Calculated properties

vdW-DF3-opt2 gives a neutral Si-on-Ge antisite (site 4 of 7) in Ge7Si2C3 [Cm] (36-atom cell) a density of states within about 0.4 eV of the Fermi energy of 0.070 states/eV per atom.